{"formula": "Ga3ScAl2N6 (gallium scandium aluminum nitride)", "sg": "P31m, No. 157", "case": "(10-10) face, film thickness 9.8 Å", "xc": "PBEsol", "conduction band minimum below the vacuum level [eV]": 3.81}
{"formula": "GaS (gallium sulfide)", "case": "Sb atom occupying a S lattice site in a sheet, sublattice concentration 1/18", "xc": "HSE06", "remark": "doubtful", "conduction band minimum below the vacuum level [eV]": 5.56}
{"formula": "In3PAs2", "sg": "P3m1, No. 156", "case": "(11-20) face, film thickness 4.3 Å", "xc": "PBE+D3(BJ)", "conduction band minimum below the vacuum level [eV]": 3.42}
{"formula": "Sc3In2N5 (scandium indium nitride)", "sg": "I4/mmm, No. 139", "case": "(1 1 0) face, film thickness 6.8 Å", "xc": "LDA", "conduction band minimum below the vacuum level [eV]": 3.73}
{"formula": "rock-salt PbSe", "sg": "Fm-3m", "case": "(001) surface, 15.3 Å film", "xc": "HSE06@PBE", "conduction band minimum below the vacuum level [eV]": 3.67, "experiment": "PbSe (Fm-3m): electron affinity 4.2 eV"}
{"formula": "MoAsF", "sg": "R3m, No. 160", "case": "two-dimensional structure, 1-layer", "xc": "HSE03", "remark": "doubtful", "conduction band minimum below the vacuum level [eV]": 4.40}
{"formula": "NaAlSSe", "sg": "R3m, No. 160", "case": "(11-20) face, film thickness 16.2 Å", "xc": "PBE", "conduction band minimum below the vacuum level [eV]": 2.93}
{"formula": "TiPtSi (titanium platinum silicide)", "sg": "F-43m, No. 216", "case": "(1 1 0) face, film thickness 10.4 Å", "xc": "rev-vdW-DF2", "conduction band minimum below the vacuum level [eV]": 4.22}
{"formula": "MgSnO2 (magnesium tin oxide)", "sg": "P21/m, No. 11", "case": "(0 1 0) face, film thickness 7.0 Å", "xc": "r2SCAN", "conduction band minimum below the vacuum level [eV]": 2.69}
{"formula": "GeSSe", "sg": "P3m1", "case": "sheet, 2 layers", "xc": "r2SCAN+D3(BJ)", "remark": "doubtful", "conduction band minimum below the vacuum level [eV]": 5.53}
{"formula": "CsCl (cesium chloride)", "case": "(001) thin film, ~14 Å thick, outermost Cs replaced by Tl", "xc": "optB88-vdW", "remark": "doubtful", "conduction band minimum below the vacuum level [eV]": 4.51}
{"formula": "Ga3NAs2", "sg": "P3m1, No. 156", "case": "(11-20) face, film thickness 3.7 Å", "xc": "LDA", "conduction band minimum below the vacuum level [eV]": 3.69}